First-principles data

Te [Pm-3m], (001) surface, 12.8 Å film / LDA / density of states within about 0.2 eV of the Fermi level: 0.574 states/eV per atom
BiSi2NbO8 [I-4m2, #119], (100) facet, 10.3 Å thin film / GGA-PBE / mean distance to the nearest neighbour: 1.742 Å / distance between the film's outermost nuclei: 9.212 Å / shortest distance between two atoms: 1.615 Å
CdI2-type HfS2, two-dimensional (2D) nanosheet, 2-layer / r²SCAN / electron affinity: 5.17 eV
rutile-type ZrO2, (001) facet, 8.1 Å thin film / GGA-PBEsol / mean distance to the nearest neighbour: 1.998 Å / distance between the film's outermost nuclei: 6.407 Å / shortest distance between two atoms: 1.942 Å
Pd2GdP2 [I4/mmm, #139], (100) facet, 8.2 Å thin film / r²SCAN (remark: doubtful: it includes the strain energy of another functional's geometry) / surface energy: 1.30 J/m2
fluorite-type LaH2 [Fm-3m, #225], (111) facet, 9.7 Å thin film / WC / work function: 2.47 eV
Bi3Sr2Rb5 [I4/mmm, #139], (100) facet, 8.8 Å thin film / GGA-PBEsol / mean distance to the nearest neighbour: 3.557 Å / distance between the film's outermost nuclei: 7.050 Å / shortest distance between two atoms: 3.296 Å
SnGeS2 [Cm], (010) surface, 7.7 Å film / LDA / surface energy: 0.34 J/m2
Ta2CAl [R-3m], (11-20) surface, 9.2 Å film / GGA-PBEsol / work function: 3.87 eV
InGaTe5 [I-4], (100) surface, 4.0 Å film / GGA-PBEsol (remark: doubtful: the cell's symmetry or starting geometry may have kept it from a lower structure) / mean distance to the nearest neighbour: 2.706 Å / distance between the film's outermost nuclei: 2.725 Å / shortest distance between two atoms: 2.616 Å
ZrHf2S3Se3 [Cm, #8], two-dimensional (2D) nanosheet, 2-layer / HSE06@PBE / calculated smallest direct gap: 1.652 eV
AlGaInAs3 [P3m1, #156], (11-20) facet, 4.1 Å thin film / HSE06@PBE / ionization energy: 5.68 eV